Calculated properties

## Mo(110) surface with a 1/2 ML (2×1) oxygen overlayer in threefold sites, surface Mo atom (bonded to 2 O and 10 Mo, and to Cl of the adsorbate; 1.0 Å below the adsorbate-free surface's top heavy atom) beside reacted AlCl3 (split into AlCl2 (on O) and Cl (on Mo)), coverage 0.89 per nm²
PBEsol ΔSCF on r²SCAN+rVV10 geometries results
remark: its lab check passed, but had no case like this; other products may be lower
binding energy Eb of the molybdenum 3d5/2 level with respect to the Fermi energy after calibration to one experimental line: 228.32 eV
Mo 3d5/2 relative binding energy (substrate line set to zero): 0.43 eV